Computed values

| compound | space group | theory | result |
|---|---|---|---|
| InGaO3 | I4/mcm | PBEsol | harmonic mean of the directional hole effective masses 1.498 m₀ |
| indium aluminum oxide InAlO3 | Imma, #74 | HSE06@PBE | calculated E_g 3.5 eV |